formula	case	functional	remark	Eea relative to the bulk conduction-band edge (positively polarised face) [eV]	χ (bulk CBM, P⁻ surface) [eV]
vacuum-separated HfO₂ (011) slab containing 4 cation planes and constructed from the non-centrosymmetric orthorhombic structure (space group Pca2_1)	polar axis c, bare	HSE06 on r2SCAN+rVV10 geometries	not checked against measurements; it may have no barrier to the lower form; only metastable; the k-mesh can miss a band edge	0.81	1.53
vacuum-separated Hf₀.₅Zr₀.₅O₂ (001) slab containing 8 cation planes and constructed from the non-centrosymmetric orthorhombic structure (space group Pca2_1)	polar axis c, Hf and Zr in alternate planes, with 1 × (OH⁻ added on the positive face and H⁺ added on the negative face) per 26 Å² cell	one-shot HSE06 on r2SCAN+rVV10 orbitals and geometries	not checked against measurements; sensitive to the arrangement of H; the k-mesh can miss a band edge	1.83	1.55
vacuum-separated ZrO₂ (001) slab containing 4 cation planes and constructed from the non-centrosymmetric orthorhombic structure (space group Pca2_1)	polar axis c, with 1 × (OH⁻ added on the positive face and H⁺ added on the negative face) per 27 Å² cell	one-shot HSE06 on r2SCAN+rVV10 orbitals and geometries	not checked against measurements; sensitive to the arrangement of H; the k-mesh can miss a band edge	2.03	2.08